Calculated properties

## Cu2CdSiSe4 [I-42m]
r2SCAN meta-GGA results
one-dimensional r.m.s. amplitude of vibration of copper atoms at 0 K: 0.055 Å
one-dimensional r.m.s. amplitude of vibration of cadmium atoms at 0 K: 0.047 Å
one-dimensional r.m.s. amplitude of vibration of silicon atoms at 0 K: 0.048 Å
one-dimensional r.m.s. amplitude of vibration of selenium atoms at 0 K: 0.043 Å